DFT results

compound; symmetry; method; r2SCAN electronic dielectric constant; lab value
Cl4ReSeTe; I-4, no. 82; r²SCAN; 4.30; -
Nb2O7SiSr2; Pmc2_1, no. 26; r²SCAN; 5.61; -
defect chalcopyrite Ga2HgS4; -; r²SCAN; 6.13; -
F6GaIn; R-3, no. 148; r²SCAN; 2.29; -
YInSe2; R-3m; r²SCAN; 8.51; -
Mg15Se11Te4; P3m1, no. 156; r²SCAN; 4.49; -
AlLa2O6Rh; R-3, no. 148; r²SCAN; 5.39; -
LiAlAs; P-3m1; r²SCAN; 8.41; -
HfLi4O6Ti; C2/c, no. 15; r²SCAN; 3.94; -
F7SrTa; P2_1/m, no. 11; r²SCAN; 2.39; -
AlGa2InO6; C2/c, no. 15; r²SCAN; 3.65; -
F21H16In2KMgN4Zn6; C2, no. 5; r²SCAN; 2.69; -
Be2Sn3Se3S3Cl4; P-1; r²SCAN; 4.17; -
Al2N6W3; P6_3/mcm, no. 193; r²SCAN; 10.71; -
As6CdO24Ti4; R-3, no. 148; r²SCAN; 3.82; -
Be3O4Sr; P-62c, no. 190; r²SCAN; 2.98; -
Ag2BeS2Se2Si; Pc, no. 7; r²SCAN; 6.30; -
TeZn; -; r²SCAN; 7.83; electronic permittivity 7.28 (sphalerite)
AlCoO3; C2/m, no. 12; r²SCAN; 5.18; -
Mg2SSe; P-4m2, no. 115; r²SCAN; 4.01; -
Zn3Al2Sb2Te3; C2; r²SCAN; 8.96; -
Ca2Pb4S7Sr; C2/m, no. 12; r²SCAN; 7.56; -
Cu2Ga2S3Te; C2, no. 5; r²SCAN; 8.58; -
AgLa2O2P; C2/m, no. 12; r²SCAN; 6.85; -